[r2SCAN+rVV10] SiMe4 adsorbed on GaN(0001), with NH2 on three in four of the top Ga atoms and NH3 on the rest, coverage 0.95 per nm², intact (remark: the slab has an unscreened polarization field): nearest nonbonded approach of adsorbate H to surface N = 2.64 Å